Simulation summary

formula & space group & functional & calculated lowest direct bandgap [eV] \\
\hline
ZnSr$_2$PAs & Cmc2$_1$ & HISS & 1.540 \\